Calculated properties

## β-Si3N4(0001) with 6.0 NH2 and 6.0 NH per nm², band of the symmetric N-H stretch of NH2 bonded to Hf and Si (one mode per cell) at the reacting site after the step N-Hf(NH2)(NMe2)2* + NH3 → N-Hf(NH2)2(NMe2)* + HNMe2 (earlier: Hf(NMe2)4 binds at N-H and loses NMe2 as HNMe2, then NH3 replaces the grafted group's NMe2 with NH2, releasing HNMe2), 1.5 nm² cell
r2SCAN+rVV10 results
remark: such values missed their lab check in r2SCAN+rVV10; the product may have lower forms
harmonic vibrational frequency: 3461 1/cm
anharmonic wavenumber estimated from a Morse potential: 3303 1/cm
vibrational wavenumber in the harmonic approximation with hydrogen exchanged for deuterium: 2504 1/cm

## α-quartz SiO2(10-10) with a vicinal OH density of 7.6 per nm², band of the antisymmetric Si-O stretch of O bonded to two Si (one mode per cell) at the reacting site after the step O-H* + SiMe3(NMe2) → O-SiMe3* + HNMe2, 1.3 nm² surface cell
HSE06-D3(BJ) results
remark: the product may have lower forms
average length of the bonds undergoing the stretching vibration: 1.639 Å

## 0.25 ML O(hcp)/Ru(0001)-(2×2), C atom (in C13H17HfO; bonded to 3 H and C; 3.1 Å above the adsorbate-free surface's top heavy atom) of reacted Hf(MeCp)2Me(OMe) (split into C13H17HfO (on O) and CH3 (on Ru)), coverage = 0.57/nm2
RPBE ΔSCF on r2SCAN+rVV10 geometries results
remark: its lab check passed, but had no case like this; other products may be lower
binding energy of the C 1s photoemission line (zero at the Fermi level, calibrated using one measured line): 285.03 eV

## wurtzite AlN, Zr-Zr pair (ZrAl–ZrAl), charge +1, spin 1/2, about Cs symmetry, nucleus: Al with 4 N at 1.88 to 1.89 Å, 3.19 Å from the atom with the most spin, mean of 2 alike
PBEsol on HSE06 geometries results
²⁷Al CQ: 2.55 MHz
spin density integrated over the atom's Voronoi cell: 0.004 electrons

## zircon (ZrSiO4), La-vacancy pair (LaZr–VO), charge 0, spin 1/2, about Cs symmetry, nucleus: O with 1 Si at 1.61 Å, 1 Zr at 2.18 Å and 1 La at 2.31 Å, 5.7 Å from the atom with the most spin
HSE06 results
remark: this charge is never the stable one
site-projected net spin of p character (PAW sphere): 0.003 electrons

## an N vacancy with added F near the interface of Si3N4 on the polar faces of GaN, 3.9 Å into the GaN from interface 1, the Ga face, (0001), of GaN against Si3N4
HSE06 results
remark: one site in one model
net spin moment of the cell at charge +1: 1 μ_B
closest-neighbor bond length of the F atom, to Ga, charge state +1: 2.011 Å
IAO charge of the F atom, charge state +1: -0.42 e
highest Hirshfeld atomic spin density, on Ga, q = +1: 0.35 μ_B

## m-HfO2, Os substituting for Hf (OsHf), charge +1, spin 3/2, about C1 symmetry, nucleus: O with 1 Os at 1.94 Å and 2 Hf at 2.11 Å, 1.94 Å from the atom with the most spin
PBEsol on HSE06 geometries results
isotropic hyperfine interaction with the oxygen-17 nucleus: -2.29 MHz
axial component of the ¹⁷O hyperfine tensor, (A∥ − A_iso)/2: -4.10 MHz
e²qQ/h for ¹⁷O: -3.70 MHz
spin density integrated over the atom's Voronoi cell: 0.126 electrons

## amorphous indium gallium oxide (In:Ga = 1:2 in atomic ratio) with interstitial hydrogen, model 2 (180 atoms/cell)
HSE06 (relaxed in HSE06) + transition-state theory with r2SCAN prefactors results
remark: a learned potential made the glass; the activation energy is too high, to judge by measurements
log10(D [cm²/s]) (q = +1, T = 100 °C): -16.8
log10(D [cm²/s]) (q = +1, T = 200 °C): -13.7
log10(D [cm²/s]) (q = +1, T = 300 °C): -11.6
log10(D [cm²/s]) (q = +1, T = 400 °C): -10.2

## Cu (Fm-3m), ordered alloy with Au on 1 of 16 Cu sites, neutral Cu15Au cell of symmetry Im-3m, in tension along [110], other stresses relaxed
r2SCAN results
remark: not checked against measurements; earlier instabilities weren't tested
tensile σ_ideal (first true-stress peak): 4.82 GPa
engineering strain at the peak of the tensile stress–strain curve: 7.5 %
solute-induced relative change in the host's ideal strength in tension: -11.3 %

## gaseous SeH(NEt2), name: (diethylamido)hydridoselenium
binary-encounter-Bethe (BEB) theory on Hartree-Fock orbitals with an ωB97M-V threshold results
remark: this method missed its lab check
maximum total electron-impact ionization cross section: 17.4 Å²

## single W atom adsorbed on Rh(111) at a biaxial strain of −1.5%
RPBE results
remark: not checked against measurements
lowest hopping diffusion barrier: 0.416 eV

## CH3CHCH* → CH3CCH* + H* on the Al-terminated D0₂₃ ZrAl3(110) surface
rev-vdW-DF2 results
C-H bond length in the transition state (breaking bond): 1.61 Å
absolute value of the transition-state imaginary frequency, frozen slab: 879 1/cm
Q_ads^TS (Bader, net): -2.25 e
change in forward activation energy on including zero-point energy: -0.18 eV

## gaseous SbH2(OSiMe3), name: dihydrido(trimethylsiloxo)antimony
binary-encounter-Bethe (BEB) theory on G0W0 levels//ωB97X-D3(BJ) results
remark: not checked against measurements
σ_ion (total, electron impact, 10 eV): 0.0517 Å²
σ_ion (total, electron impact, 12 eV): 0.818 Å²
σ_ion (total, electron impact, 15 eV): 3.08 Å²
σ_ion (total, electron impact, 20 eV): 7.93 Å²
σ_ion (total, electron impact, 30 eV): 14.5 Å²
σ_ion (total, electron impact, 50 eV): 19.3 Å²

## Sc/Nb-substituted SrZrO3 in the perovskite structure (1 Zr-site Sc and 1 Zr-site Nb per 8 f.u.), most stable configuration found, fully relaxed, P-1 symmetry, pseudocubic a ≤ b ≤ c
LDA results
remark: the same calculation in PBEsol on the r2SCAN+rVV10 structure missed its lab check
high-frequency dielectric constant along a: 4.73
optical dielectric constant along the b axis: 4.76
ε∞ (E ∥ c): 4.78

## Ni (Fm-3m), Br interstitial (Br(i)), ferromagnetic, p(Br2) = 1 bar, assuming no compound formation
r2SCAN on rescaled RPBE geometries results
remark: not checked against measurements; the small cell strains the interstitial, raising its energy; this functional tends to overestimate metals' moments
log10 of the equilibrium concentration of dissolved Br in atoms per host atom at 100 °C: -97.6
log10 of the equilibrium concentration of dissolved Br in atoms per host atom at 400 °C: -55.9
log10 of the equilibrium concentration of dissolved Br in atoms per host atom at 800 °C: -36.6

## clean Ir(111), ordered monolayer of the sulfonic acid C8H18O3S (R-SO3H → RSO3* + ½ H2, R = octyl), molecular coverage 4.49 nm⁻², 2 per periodic cell
rev-vdW-DF2 results
remark: not checked against measurements
work function of the unfunctionalized surface: 5.79 eV

## ordered Hf0.5Zr0.5O2 (P-1), Pd substituting for Zr (PdZr), ordered alloy
r2SCAN with HSE06 band edges results
remark: less sure for a partly filled d or f shell; an unsure finite-size correction; the host's gap may be too narrow
trap level Et − Ev (-3/-4): 4.76 eV
trap depth Ec − Et (-3/-4): 0.62 eV

## the gas-phase ligand exchange RhCl(CO)2 + SiF4 → RhF(CO)2 + SiClF3
transition-state theory with Eckart tunneling on CCSD(T)//ωB97X-D3(BJ) results
remark: not checked against measurements; in ωB97M-V at 300 °C it's limited by the products' separation, so only an upper bound; overstated, as the saddle lies below the reactants; its basis overbinds saddles with such heavy atoms, so the barrier is probably too low
log₁₀ of the rate coefficient in cm³ molecule⁻¹ s⁻¹ at 100 °C in the high-pressure limit: -26.9
log₁₀ of the rate coefficient in cm³ molecule⁻¹ s⁻¹ at 200 °C in the high-pressure limit: -23.0
log₁₀ of the rate coefficient in cm³ molecule⁻¹ s⁻¹ at 300 °C in the high-pressure limit: -20.4
log₁₀ of the rate coefficient in cm³ molecule⁻¹ s⁻¹ at 400 °C in the high-pressure limit: -18.6

## zinc-blende Si0.5Ge0.5 (F-43m), Cd substituting for Si (CdSi), an ordered alloy, charge -1, spin 1/2, about Cs symmetry, nucleus: Ge with 3 Si at 2.37 to 2.38 Å and 1 Cd at 2.63 Å, with the most spin
HSE06 results
remark: sensitive to the k-mesh; the isotropic part lacks core polarization
isotropic ⁷³Ge hyperfine constant: -35.6 MHz
uniaxial part (A∥ − A_iso)/2 of the Ge-73 hyperfine tensor: -17.2 MHz

## SiI3N(C(CH3)(NCH3))(CH3)/NiSi(010) (Ni/Si-terminated, b < a < c)
detailed balance with unit sticking on optB88-vdW//rev-vdW-DF2 results
remark: the same calculation in rev-vdW-DF2 missed its lab check on binding energies; a lower, chelated state may have been missed
desorption rate constant at 200 °C, log10(k/s⁻¹): 0.0
desorption rate constant at 300 °C, log10(k/s⁻¹): 3.7
desorption rate constant at 400 °C, log10(k/s⁻¹): 6.2

## magnesium oxide MgO (Fm-3m), Li-vacancy pair (LiMg–VMg), charge 0, spin 1/2, about C2v symmetry, nucleus: Mg with 6 O at 2.02 to 2.32 Å, 2.32 Å from the atom with the most spin, mean of 4 alike
PBEsol on HSE06 geometries results
²⁵Mg quadrupolar coupling constant CQ: 7.91 MHz
spin density integrated over the atom's Voronoi cell: -0.001 electrons

## bare θ-TaN(0001), Ta termination, ordered monolayer of the amine C10H6F17N (R-NH2 → RNH2*, R = 1H,1H,2H,2H-perfluorodecyl), molecular coverage 3.84 nm⁻², 2 per periodic cell
rev-vdW-DF2 results
remark: not checked against measurements; the uncoated surface has a lower, rebuilt form
ΔE_rxn per molecule (vs uncoated surface + gas, negative if favourable): -1.88 eV
monolayer formation energy per unit area from the uncoated surface and the gas (negative if favourable): -7.2 eV/nm²

## amorphous In-Ga-Zn-O (In:Ga:Zn = 1:4:1), In atom (with a share of the trapped electrons; neighbours O at 2.10, 2.14, 2.21 and 2.57 Å; nearest metal Ga at 2.67 Å; 1.56 Å from the defect) at an O vacancy with one H 2.0 Å away (charge -1; as H on metal; the missing O was bonded to 1 In and 2 Ga; the metals nearest to the vacant site are Ga at 1.5 Å, In at 1.6 Å, Ga at 2.3 Å, Ga at 3.3 Å and Zn at 3.6 Å)
HSE06 on r2SCAN geometries results
remark: such values missed their lab check, which had only other elements; a learned potential made the glass; metals trap two of the electrons, and in HSE06 such forms are almost never as stable as charge +1
¹¹⁵In C_Q: -312 MHz
electric field gradient asymmetry parameter: 0.43

## alpha-quartz GeO2, Hf-H pair (Hf(Ge)–H(i)), charge state +1, C1 symmetry
r2SCAN results
H–O bond length at the defect: 1.011 Å
H···A distance (A = nearest acceptor faced by the defect H, here O): 1.623 Å
total magnetic moment (spin contribution): 0 μ_B